Simulation summary

[r2SCAN meta-GGA] Fe1 O10 Pa4 [I4/m]: abs(m_spin) on Fe (SOC) = 3.38 μ_B, abs(m_spin) on Pa (SOC) = 0.12 μ_B, total ms (with SOC) = 0.55 μB per formula unit
[r2SCAN meta-GGA] Cu1 Ga2 Ru1 [P4/mmm]: atomic volume = 13.4 Å^3/atom
[r2SCAN meta-GGA] VCrIrAl [F-43m]: magnetic polarization J = 0.22 T, spin polarization at the Fermi level = -100 %
[r2SCAN meta-GGA] Ba2 Ga3 Ge1 Ni4 [P-4m2]: Ba 5d contribution to N(EF) in states per eV per Ba atom = 0.41, Ni 3d contribution to N(EF) in states per eV per Ni atom = 0.72, Ga 4s contribution to N(EF) in states per eV per Ga atom = 0.064, Ga 4p contribution to N(EF) in states per eV per Ga atom = 0.51, Ge 4s contribution to N(EF) in states per eV per Ge atom = 0.035, Ge 4p contribution to N(EF) in states per eV per Ge atom = 0.57
[r2SCAN meta-GGA] Ba1 Ni2 Zn3 [Cmcm]: small-sphere absorption in water over the 400–700 nm range = 23 μm²/μm³, small-sphere absorption in water over the 700–1350 nm range = 5.1 μm²/μm³
[r2SCAN meta-GGA] Ni4 Y1 Zn8 [I4/mmm]: shear modulus = 52.7 GPa, elastic modulus (E) = 139 GPa, Poisson's ratio = 0.32, ρ = 7.89 g/cm³, bulk modulus B = 126 GPa, universal elastic anisotropy (AU) = 1.1
[r2SCAN meta-GGA] Co3 Mg1 Sb3 V2 [Cc]: Sb 5p electron count per atom (filled states) = 3.9, occupied Sb 5p band centre relative to the VBM = -3.65 eV
[r2SCAN meta-GGA] NbPt3Al2 [P4/mmm]: unscreened free-electron (Drude) plasma energy = 5.51 eV, minimum Drude plasma frequency over polarization directions = 5.32 eV, energy of the lowest-lying plasmon = 16.91 eV, Q_LSP (−ε′/ε″) at 633 nm = 0.05, solar absorptance at zero transmittance = 39 %, fraction of daylight transmitted by a 10-nm-thick film = 26 %